Simulation summary

crystal	symmetry	theory	result
trigonal K1 Mn1 O6 Te1	P312, no. 149	DFT-r2SCAN	magnetisation 0.18 T
monoclinic Am1 C1 Na2 O7 P1	P2₁/m, no. 11	DFT-r2SCAN	magnetisation 0.41 T
Nb2CoB2	P4/mbm	DFT-r2SCAN	magnetisation 0.42 T; spin polarisation at Fermi level -6 %
KAm(NH2)4	C2/c	DFT-r2SCAN	magnetisation 0.43 T
monoclinic As1 Cu2 F6	C2/c, no. 15	r2SCAN+rVV10	magnetisation 0.098 T; spin polarisation at Fermi level -100 %
TaMn4Ni15	P4/mmm	DFT-r2SCAN	magnetisation 1.12 T; spin polarisation at Fermi level -38 %
monoclinic F6 Gd1 K2 Rb1	C2/m, no. 12	DFT-r2SCAN	magnetisation 0.40 T
AgGa4S7	Pmn21	r2SCAN+rVV10	magnetisation 0.040 T
tetragonal Cs4 Te4 V1	P4₂/nmc, no. 137	r2SCAN+rVV10	magnetisation 0.027 T
cubic Br1 Cu6 O8 Tl1	Fm3̄m, no. 225	DFT-r2SCAN	magnetisation 0.12 T; spin polarisation at Fermi level 77 %
cubic Fe1 Hf1 Mn1 Zr1	F4̄3m, no. 216	DFT-r2SCAN	magnetisation 0.63 T; spin polarisation at Fermi level -36 %
cubic Ca1 Cu3 Ni4 O12	Im3̄, no. 204	r2SCAN+U	magnetisation 0.19 T; spin polarisation at Fermi level 100 %
cubic Br6 Cs2 Rh1	Fm3̄m, no. 225	r2SCAN+rVV10	magnetisation 0.040 T; spin polarisation at Fermi level -98 %
VMnAl2	F-43m	DFT-r2SCAN	magnetisation 0.054 T; spin polarisation at Fermi level -62 %
monoclinic Au1 Y5	C2/m, no. 12	DFT-r2SCAN	magnetisation 0.097 T; spin polarisation at Fermi level 26 %
orthorhombic Ag3 Cl8 Hf1	C222, no. 21	r2SCAN+rVV10	magnetisation 0.014 T; spin polarisation at Fermi level -57 %